| compound | symmetry | case | method | result |
|---|---|---|---|---|
| tetragonal Au5In | P4/mmm, No. 123 | Hg on the In site, 1 in every 4 substituted | PET-OMat-S (machine-learned potential) | substitution energy 0.7 eV |
| ZrSn4S10 | - | two-dimensional structure | hybrid DFT (HSE06) | theoretical widest gap near the Fermi level 1.829 eV; theoretical gap between filled and empty levels 1.829 eV |